{"formula": "KCu2S2", "sg": "Pnnm", "xc": "DFT-r2SCAN", "lowest plasma energy Ep over electric-field directions [eV]": 0.87, "solar absorptance αs (flat surface) [%]": 75, "ωp,mid/ωp,max (principal values)": 0.48}
{"formula": "Hg4BClF3", "sg": "P1", "xc": "r2SCAN+rVV10", "lowest plasma energy Ep over electric-field directions [eV]": 0.27, "solar absorptance αs (flat surface) [%]": 57, "−ε′/ε″ (633 nm)": 2.47, "reflectivity at 633 nm [%]": 41}
{"formula": "Y6B7F6", "sg": "Amm2", "xc": "r2SCAN+rVV10", "lowest plasma energy Ep over electric-field directions [eV]": 0.77, "solar absorptance αs (flat surface) [%]": 60, "−ε′/ε″ (633 nm)": 0.00, "reflectivity at 633 nm [%]": 23, "daylight transmittance at a film thickness of 10 nm [%]": 65, "difference in %R between polarizations (λ = 633 nm) [points]": 8}
{"formula": "K5Bi4", "sg": "C2/m", "xc": "r2SCAN+rVV10", "lowest plasma energy Ep over electric-field directions [eV]": 0.52, "solar absorptance αs (flat surface) [%]": 72, "−ε′/ε″ (555 nm)": 0.00, "reflectivity at 555 nm [%]": 27, "daylight transmittance at a film thickness of 10 nm [%]": 51, "difference in %R between polarizations (λ = 555 nm) [points]": 28}
{"formula": "OsO2Cl", "sg": "P4/mmm", "case": "wavelength: 633, thickness: 20", "xc": "DFT-PBEsol", "lowest plasma energy Ep over electric-field directions [eV]": 6.51, "reflectivity at 633 nm [%]": 75, "−ε′/ε″ (633 nm)": 2.85, "CIELAB L*": 88, "a* (+ red, − green)": -2, "CIE b*": 8}
{"formula": "tantalum tetratelluride (TaTe4)", "sg": "P4/mcc", "xc": "r2SCAN+rVV10", "lowest plasma energy Ep over electric-field directions [eV]": 2.01, "solar absorptance αs (flat surface) [%]": 56, "−ε′/ε″ (633 nm)": 0.00, "reflectivity at 633 nm [%]": 44, "daylight transmittance at a film thickness of 10 nm [%]": 26, "difference in %R between polarizations (λ = 633 nm) [points]": 18}
{"formula": "ZrRuRhCu", "sg": "F-43m", "case": "wavelength: 633, thickness: 10", "xc": "DFT-r2SCAN", "lowest plasma energy Ep over electric-field directions [eV]": 4.41, "reflectivity at 633 nm [%]": 55, "−ε′/ε″ (633 nm)": 0.15, "CIELAB L*": 76, "a* (+ red, − green)": 3, "CIE b*": -4}
{"formula": "Li3Pd2Bi2", "sg": "P-4m2", "xc": "DFT-r2SCAN", "lowest plasma energy Ep over electric-field directions [eV]": 5.65, "solar absorptance αs (flat surface) [%]": 30, "−ε′/ε″ (633 nm)": 3.08, "reflectivity at 633 nm [%]": 81, "daylight transmittance at a film thickness of 10 nm [%]": 77}